Task: estimate the HSE result for substitutional S on the Bi site (SBi) in Ba2ZnBi2 (C2/c, No. 15) (1 in 12) (remark: doubtful: it includes the strain energy of another functional's geometry).
Answer: substitution energy -0.69 eV